Simulation summary

Crystal & Space group & System & Functional & Result \\
\hline
BaSbSe$_2$F & P2$_1$/c & atomically thin sheet, 2 layers thick & HSE06+D3 & calculated energy band gap 2.04 eV \\
IrPTe & P213 & (001) surface, 6.0 Å film & SG4 & electron affinity (EA) 4.37 eV \\